Calculated properties

Calculations on Ta<sub>2</sub>NbTi<sub>2</sub>C<sub>5</sub> (space group R3m) with TPSS yield a density of states within about 0.2 eV of the Fermi level of 0.306 states/eV per atom.

Calculations on Ba2TaHfO6 (space group P4/mmm) with MACE-MPA-0 (machine-learned potential) (remark: without LO-TO splitting) yield a highest zone-center phonon of 575 cm⁻¹.

With DFT-PBE, we obtain for Ag<sub>4</sub>NaCl<sub>5</sub> (space group C2/m) (remark: doubtful) a hole mass (harmonic mean over directions) of 1.047 m_e.

Calculations on PbTiO2Te (space group P4/mmm) with DFT-PBEsol yield a formation energy of -1.29 eV per atom.

With DFT-PBE, we obtain for Al6PAs3Sb2 (space group P3m1) (at 2 GPa) a lattice constant a of 4.087 Å, a lattice constant c of 20.25 Å, a density of 3.748 g/cm³, a mean distance to the nearest neighbour of 2.473 Å, a shortest distance from Al to its first shell of neighbours of 2.373 Å and a longest distance from Al to its first shell of neighbours of 2.661 Å.

Calculations on YBi2O4Cl (space group P4/mmm) with MACE-MPA-0 (machine-learned potential) yield a shear modulus (Hill average) of 26.89 GPa, a Young's modulus (Hill average) of 71.19 GPa, an elastic constant C11 of 161.8 GPa, an elastic constant C12 of 84.89 GPa, an elastic constant C13 of 31.99 GPa and an elastic constant C33 of 67.99 GPa.

Calculations on 1T-SnSe<sub>2</sub> (-2.25% axial strain along [0001] at fixed cross-section) with PBE+D3(BJ) (remark: without LO-TO splitting) yield a highest zone-center phonon of 240 cm⁻¹.

With SevenNet-0 (machine-learned potential), we obtain for Sn<sub>3</sub>PbBa<sub>2</sub>O<sub>9</sub> (space group P4/mmm) a shear modulus (Hill average) of 78.87 GPa, a Young's modulus (Hill average) of 199.2 GPa, an elastic constant C11 of 250.8 GPa, an elastic constant C12 of 86.20 GPa, an elastic constant C13 of 83.42 GPa and an elastic constant C33 of 251.7 GPa.